First-principles data

crystal & case & functional & remark & zero-point energy correction to the activation energy for permeation, Cl$_{2}$(g) reference [eV] \\
\hline
added chlorine atom in amorphous TaC & mean across supercells & r2SCAN & not checked against measurements; an unconverged hop may be higher; leaves out a cell with no converged saddle; a learned potential made the glass & 0.03 \\